Calculated properties

the aqueous cleavage of the Si-Si bond of SiF3-SiH3 (a cluster model of silicon) by F⁻ with NH4⁺, 3 further explicit waters, etchant at 1 mol/L, its parts already together, associative path by ωB97M-V/C-PCM//B3LYP-D4 (remark: this method missed its lab check) → Gibbs energy change ΔG for forming the prereaction complex from the separated reactants at 25 °C 27.7 kJ mol⁻¹, free-energy difference at 25 °C (first intermediate, an adduct, minus separated reactants) -25.3 kJ mol⁻¹, G(TS2) − ΣG(isolated reactants) for the Si–O bond-forming step at 25 °C -1.7 kJ mol⁻¹, free energy of intermediate 2 (an adduct) with respect to the isolated reactants at 25 °C -4.4 kJ mol⁻¹, TS3 Gibbs energy relative to the reactant asymptote, Si-Si bond rupture, 25 °C 60.2 kJ mol⁻¹, free-energy change for forming the third intermediate (cleaved bond, new group at the reaction centre) from the separated reactants at 25 °C 42.5 kJ mol⁻¹
amorphous Al2O3 on an amorphous InGaZn4O7 substrate, O atom (bonded to 3 In at 2.07 to 2.15 Å; 2.4 Å from the defect's centre; 2.6 Å into the amorphous InGaZn4O7 from the interface) at an O vacancy (charge 0; 1.4 Å into the amorphous InGaZn4O7 from the interface) in a stack by HSE06 (remark: one small model of the interface) → q_O (IAO, ground state) -0.88 e
clean NiO(100), etch step *OH + *OH → *O + H2O(g) (H2O forming from OH and a neighbouring OH; once the site has reacted with 2 HBr), 1.38 nm² slab cell by rev-vdW-DF2//r²SCAN+rVV10 (remark: not checked against measurements; no Hubbard U; other bonds change too; the initial surface may have a lower form) → overall reaction energy to the desorbed products 0.51 eV
gaseous Mn(EtCp)(OH), name: (ethylcyclopentadienyl)(hydroxo)manganese by ωB97M-V without VV10//ωB97X-D3(BJ) (remark: not checked against measurements) → static electronic polarizability (αxx + αyy + αzz)/3 16.1 Å³
Si grain-boundary diffusion in bcc Mo, Σ9 (114)/[1-10] symmetric tilt boundary by RPBE (remark: the same calculation in r2SCAN missed its lab check) → Si_Mo–V_Mo pair migration barrier along [1-10] 1.20 eV, Si_Mo–V_Mo pair migration barrier along [22-1] 2.22 eV, Si interstitial/interstitialcy migration energy, [1-10] direction 1.14 eV
diamond cubic Si in Fd-3m, Au on Si's site next to Se on Si's site, in its lowest form at each charge by DD-r²SCAN → lowest principal value of the force dipole tensor at defect charge q = -1, Fermi level at the top of the valence band (positive when it dilates the crystal) 4.1 eV, elastic dipole P_mid (intermediate eigenvalue, positive for outward expansion of the crystal), charge -1, EF = VBM 5.3 eV, largest principal value of the elastic dipole tensor in charge state -1 with the Fermi level at the VBM (positive for lattice expansion) 5.3 eV
gas-phase oxidative addition Rh(EtCp)(CO) + H2S → RhH(EtCp)(SH)(CO) by PBE0-D3(BJ)//ωB97X-D3(BJ) (remark: the same calculation in ωB97M-V missed its lab check on transition metals' reaction enthalpies) → reaction enthalpy ΔHr (298 K) -158.8 kJ mol⁻¹
elementary step cyclo[CH2CH2CH2CH2CHCH]* → cyclo[CH2CH2CH2CHCHCH]* + H* on the Al/Ru-terminated RuAl(110) surface by optB88-vdW//rev-vdW-DF2 (remark: not checked against measurements) → surface reaction energy ΔE, each adsorbate in its own cell -0.31 eV
amorphous Y2Si2O7, reaction Y-O + NH3 → Y-NH2 + H-O of one molecule with one Y-O bond, at one 2.37 Å bond picked as typical, with the attacked Y bonded to 7 O, and the leaving O to 1 Si and 2 Y at angles of 87° and 129° to the bond by r²SCAN+rVV10 (remark: a learned potential made the glass; other bonds change too) → zero-point correction ΔE_ZPE for the intact molecule adjacent to the bond before reaction (vs. isolated molecule and pristine glass) 0.12 eV
amorphous Ga-Zn-O with Ga:Zn = 1:1, Zn atom (bonded to 4 O; 3.71 Å from the defect) at an O vacancy with one H 2.2 Å away (charge -1; as H on metal; the missing O was bonded to 1 Ga and 3 Zn; the metals nearest to the vacant site are Zn at 1.5 Å, Zn at 1.9 Å, Zn at 2.1 Å, Ga at 2.3 Å and Ga at 3.4 Å) by LAK on r²SCAN geometries (remark: such values missed their lab check; a learned potential made the glass; the structure isn't a minimum in HSE06; metals trap two of the electrons; the sign means little, as η is near 1) → C_Q(⁶⁷Zn) 13.7 MHz
clean monoclinic HfO2(001) slab, surface Hf atom (bonded to 6 O; 0.9 Å below the adsorbate-free surface's top heavy atom) beside reacted HCOOH (split into CHO2 (on Hf) and H (on O)), surface coverage 0.95 nm⁻² by PBEsol ΔSCF on r²SCAN+rVV10 geometries (remark: its lab check passed, but had no case like this; the surface is metastable, as it has a lower form; other products may be lower; less sure for a transition metal in a compound) → Hf 4f7/2 core-level shift with respect to the substrate line 0.04 eV
amorphous In-Ga-Zn oxide (In:Ga:Zn = 1:2:1), In atom (bonded to 7 O at 2.17 to 2.59 Å), defect-free, quenched sample 7 by LAK on r²SCAN geometries (remark: such values missed their lab check, which had only other elements; a learned potential made the glass) → C_Q(¹¹⁵In) 149 MHz
bare Al(111), C atom (bonded to H and 2 C; one of 2 alike) of intact adsorbed CoCp(CO)2, coverage 0.91 per nm² by RPBE ΔSCF on r²SCAN+rVV10 geometries (remark: its lab check passed, but had no case like this; partly dissociated, with a bond stretched by over 18%) → C 1s core-level binding energy relative to EF (calibrated against one experimental peak) 283.80 eV
Si0.5Ge0.5(100)-2×1 with 1 ML of H (one on every dimer atom), C atom (in C4H10AlO; bonded to 3 H and Al) of the adsorbed product of the step Si-H* + AlMe2(OiPr) → Si-AlMe(OiPr)* + CH4, surface coverage 0.82 nm⁻² by HSE06 ΔSCF on r²SCAN+rVV10 geometries (remark: not checked against measurements; one random arrangement of the alloy; the product may have lower forms) → C 1s BE shift from the gas-phase DMAI value for C with bonds to 3 H and Al -1.28 eV
polar orthorhombic (Pca21) HfO2 with Mg on 3.12% of the cation sites and Mo on 3.12% of the cation sites, zero external stress, random alloy modelled by one Hf30MgMoO64 SQS by r²SCAN+rVV10 (remark: not checked against measurements) → a 5.227 Å, b-axis lattice constant 5.009 Å, c lattice parameter 5.039 Å
Ni(tmeda)(CH3)Cl adsorbed on Al-terminated NiAl(100), tmeda: tetramethylethylenediamine by rev-vdW-DF2 (remark: a bond is so stretched that an adsorbate may be little more than its pieces) → nearest surface Al distance from adsorbate Ni 2.39 Å, nearest surface Al distance from adsorbate C 2.04 Å, nearest surface Al distance from adsorbate Cl 2.24 Å, length of the Ni–N bond in the adsorbed state 2.30 Å, longest C–N bond in the adsorbed species 1.50 Å, carbon–carbon bond length in the adsorbate 1.53 Å
Mg and Hf co-doped wurtzite GaN (16.7% and 16.7% of cation sites, respectively), (0001) film, 0% biaxial strain, one Ga32Mg8Hf8N48 SQS, single-domain by r2SCAN (remark: not checked against measurements) → C11 286 GPa, C12 128 GPa, C13 109 GPa, C33 253 GPa, C44 80 GPa
vacant O site near the amorphous HfO2/monolayer WSe2 interface, layer: amorphous HfO2, distance from interface 1: 2.0 Å, bonded atoms: 3 Hf by HSE06+D3(BJ) (remark: one site in one model; a metastable level; this method missed its lab check; includes rebonding) → vertical transition level εv(0 → +1) above the monolayer WSe2 valence band maximum 0.66 eV, lattice relaxation energy following the vertical 0 → +1 transition 0.94 eV, ΔQ (+1/0) 8.5 amu^½ Å
zinc-blende AlAs in F-43m, Te on As's site next to a vacancy of As, charge 0 by r2SCAN (remark: leaves out electrons in basins with no nucleus) → mean Bader charge on 2 As atoms at 4.2 Å from the defect centre -1.92 e, Q_Al (Bader, single atom at r = 4.4 Å from the defect centre) 1.96 e, Q_As (Bader, single atom at r = 5.2 Å from the defect centre) -1.98 e, mean Bader charge on 2 As atoms at 5.3 Å from the defect centre -1.99 e, Q_As (Bader, single atom at r = 5.6 Å from the defect centre) -1.94 e, Q_Al (Bader, single atom at r = 5.9 Å from the defect centre) 1.99 e
zinc-blende InP in F-43m, Ge on P's site, charge 0, spin 1/2, about C1 symmetry, nucleus: Ge with 4 In at 2.57 to 2.70 Å, part of the defect and with the most spin by r²SCAN on HSE06 geometries (remark: sensitive to the k-mesh; the isotropic part lacks core polarization) → isotropic ⁷³Ge hyperfine constant 6.74 MHz, b(⁷³Ge) (hyperfine tensor with A∥ = a + 2b) -14.6 MHz
Ga2O3 (amorphous), O atom (bonded to 3 Ga; 3.71 Å from the defect) at interstitial H (charge -1; as a hydroxyl; nearest metals Ga at 2.4 Å, Ga at 2.4 Å, Ga at 2.6 Å, Ga at 2.6 Å and Ga at 2.6 Å) by LAK on r²SCAN geometries (remark: such values missed their lab check; a learned potential made the glass; metals trap two of the electrons; includes a lasting rearrangement of the glass) → ¹⁷O NMR quadrupolar coupling parameter C_Q 5.03 MHz
the gas-phase ligand exchange Al(C2H5)2Cl + Zn(C2H5)2 → Al(C2H5)3 + Zn(C2H5)Cl by r²SCAN-D4//ωB97X-D3(BJ) (remark: not checked against measurements) → reaction enthalpy ΔHr (298 K) 14.7 kJ mol⁻¹
Rh(111) with no preadsorbed species, band of the in-plane vibration of H bonded to three Rh (the lower in wavenumber of 2 such; one mode per cell) at the reacting site after the step N2H4 → NHNH2* + H* (N2H4 dissociates at a bond to H), 1.0 nm² per periodic cell by rev-vdW-DF2 (remark: not checked against measurements; the product may have lower forms) → IR intensity per cell with the field normal to the surface 0.0 km/mol
self-trapped holes (a peroxide at charge +2) in amorphous In-Zn oxide (In:Zn = 5:1) by HISS (remark: a learned potential made the glass; not checked against measurements, and a related check on crystals missed) → SD of ε(+2/0) over sites at the valence band top 0.30 eV, std. dev. over VBM sites of the (+2/0) CTL above the VBM 0.30 eV